Compound & Case & Method & Remark & Result \\
\hline
O adsorbed at 12.5 per nm² on Ge(100)-(2×1) with one Cl terminating each dimer atom & reaction H2O(g) → O(surface) + H2(g), simulation cell with a 1.28 nm² cross-section parallel to the surface & HSE06//r²SCAN+rVV10 & r2SCAN+rVV10 missed its lab check on metals; a rebuilt layer, which a real surface needn't reach & mean energy of reaction for building up this coverage from zero 0.23 eV \\
O/Ir(111) with 11.8 O atoms nm⁻² adsorbed on the originally clean surface & reaction O(g) → O(surface), simulation cell with a 0.76 nm² cross-section parallel to the surface & RPBE//r²SCAN+rVV10 & r2SCAN+rVV10 missed its lab check; a rebuilt layer, which a real surface needn't reach & mean energy of reaction for building up this coverage from zero -3.85 eV \\
initially bare Si(111), with adatoms and rest atoms (2×2), after adsorbing 11.7 Cl per nm² & reaction Cl(g) → Cl(surface), 1.53 nm² cell & RPBE//r²SCAN+rVV10 & r2SCAN+rVV10 missed its lab check on metals; a rebuilt layer, which a real surface needn't reach & mean energy of reaction for building up this coverage from zero -3.15 eV \\
initially bare tetragonal SrTiO3(001), TiO2-ended, after replacing 7.4 O per nm² by S & reaction O(surface) + H2S(g) → S(surface) + H2O(g), simulation cell with a 1.21 nm² cross-section parallel to the surface & HSE06//r²SCAN+rVV10 & not checked against measurements; a rebuilt layer, which a real surface needn't reach & mean energy of reaction for building up this coverage from zero 0.03 eV; mean reaction energy between 5.0 nm⁻² and this coverage 0.49 eV \\